Calculated properties

[ωB97X-D3(BJ)] gaseous GeCl3I⁻, doublet, anion of: trichloroiodogermane: Hirshfeld atomic charge of Ge = 0.20 e, least positive Hirshfeld partial charge among the chlorine atoms = -0.31 e, max. Hirshfeld charge on one Cl atom = -0.27 e, Hirshfeld atomic charge of I = -0.36 e, spin population (Hirshfeld) of the germanium atom = 0.31, lowest integrated spin density on a single Cl atom (Hirshfeld partitioning) = 0.07
[ωB97X-D3(BJ)] gaseous GeMe2Br⁻, singlet, anion of: bromodimethylgermanium: Hirshfeld atomic charge of Ge = -0.07 e, q_Hirshfeld per Me ligand = -0.26 e, Hirshfeld atomic charge of Br = -0.41 e
[ωB97X-D3(BJ)] gaseous GeClI⁻, doublet, anion of: chloroiodogermylene: Hirshfeld atomic charge of Ge = -0.21 e, Hirshfeld atomic charge of Cl = -0.38 e, Hirshfeld atomic charge of I = -0.41 e, spin population (Hirshfeld) of the germanium atom = 0.84, spin population (Hirshfeld) of the chlorine atom = 0.07, spin population (Hirshfeld) of the iodine atom = 0.08
[ωB97X-D3(BJ)] gaseous GeH2(OMe)2⁺, doublet, cation of: dimethoxygermane: Hirshfeld atomic charge of Ge = 0.62 e, Hirshfeld partial charge of each terminal H ligand at the Ge center = 0.02 e, lowest Hirshfeld group charge among the methoxy ligands = -0.05 e, most positive Hirshfeld fragment charge of a methoxo (OCH₃) ligand = 0.40 e, spin population (Hirshfeld) of the germanium atom = 0.02, Hirshfeld spin on each terminal H bound directly to the central Ge = 0.02